First-principles data

Interstitial Ni in β-Ga2O3 (C2/m) (charge +2, 2 unpaired electrons, no free-carrier scattering, 1e20 defects/cm³, averaged over directions) was studied in HSE06 (partly with r²SCAN force constants) + T-matrix and Boltzmann transport (remark: the same calculation in r2SCAN missed its lab check on dopants that give free carriers; the defect's scattering is probably a little low; leaves out scattering by the defect's spin or reorientation), where its lattice thermal conductivity at 300 K with defect scattering from force-constant changes only (defect mass neglected) equals 12.5 W/m-K.
Within r²SCAN + T-matrix and Boltzmann transport, Sn on P's site in zinc-blende AlP (F-43m) (charge +1, 2 unpaired electrons, no free-carrier scattering, 1e20 defects/cm³) (remark: this method missed its lab check on dopants that give free carriers; the defect's scattering is probably a little low; leaves out scattering by the defect's spin or reorientation; rough, as its electronic state depends on the k-points) is found to have a phonon thermal conductivity at 300 K with defect-induced force-constant changes but no mass difference of 33.3 W/m-K.
Within HSE06 (partly with r²SCAN force constants) + T-matrix and Boltzmann transport, Ti on In's site in ZnInGaO4 (R3m) (ordered model, charge +1, no free-carrier scattering, 1e20 defects/cm³) (remark: the same calculation in r2SCAN missed its lab check on dopants that give free carriers; the defect's scattering is probably a little low; the real, disordered material conducts heat much less well) is found to have a phonon thermal conductivity parallel to the c-axis at T = 300 K of 16.3 W/m-K.
Within HSE06 (partly with r²SCAN force constants) + T-matrix and Boltzmann transport, a beryllium-on-tin substitution in rutile tin(IV) oxide (P4$_{2}$/mnm, No. 136) (charge state -2, off-center Be, free-carrier scattering neglected, defect concentration 1×10²⁰ cm⁻³) (remark: the same calculation in r2SCAN missed its lab check on dopants that give free carriers; the defect's scattering is probably a little low) is found to have a κ$_{L}$ (⊥ c, 300 K) of 24.8 W/m-K and a phonon thermal conductivity parallel to the c-axis at T = 300 K of 35.8 W/m-K.
Within HSE06 (partly with r²SCAN force constants) + T-matrix and Boltzmann transport, interstitial Fe in MgO (Fm-3m) (charge +3, 5 unpaired electrons, no free-carrier scattering, 1e20 defects/cm³) (remark: the same calculation in r2SCAN missed its lab check on dopants that give free carriers; the defect's scattering is probably a little low; leaves out scattering by the defect's spin or reorientation) is found to have a lattice thermal conductivity at 300 K with defect scattering from force-constant changes only (defect mass neglected) of 30.6 W/m-K.
Within HSE06 (partly with r²SCAN force constants) + T-matrix and Boltzmann transport, Cr on Al's site in wurtzite AlN (P63mc) (charge -1, 4 unpaired electrons, no free-carrier scattering, 1e20 defects/cm³) (remark: the same calculation in r2SCAN missed its lab check on dopants that give free carriers; the defect's scattering is probably a little low; leaves out scattering by the defect's spin or reorientation) is found to have a κ$_{L}$ (⊥ c, 300 K) of 139 W/m-K and a phonon thermal conductivity parallel to the c-axis at T = 300 K of 144 W/m-K.
Within r²SCAN + T-matrix and Boltzmann transport, Ni on In's site in zinc-blende InP (F-43m) (charge -1, 2 unpaired electrons, no free-carrier scattering) (remark: this method missed its lab check on dopants that give free carriers; the defect's scattering is probably a little low; leaves out scattering by the defect's spin or reorientation) is found to have a lattice thermal conductivity (LTC) with 1 × 10^17 defects/cm^3 at T = 300 K of 63.5 W/m-K, a phonon heat conductivity for 1 × 10¹⁸ defects per cubic centimetre at 300 K of 58.3 W/m-K, a κ$_{ph}$ (T = 300 K, n$_{def}$ = 1 × 10¹⁹ cm⁻³) of 39.7 W/m-K and a k$_{ph}$ (300 K, defect conc. 1e20 cm⁻³) of 17.5 W/m-K.
Within r²SCAN + T-matrix and Boltzmann transport, an erbium-on-indium substitution in cubic diindium trioxide (In(C2) site, q = +2, without phonon-carrier scattering, n$_{def}$ = 1e20 cm⁻³) (remark: this method missed its lab check on dopants that give free carriers; the defect's scattering is probably a little low) is found to have a phonon thermal conductivity at 300 K with defect-induced force-constant changes but no mass difference of 11.3 W/m-K.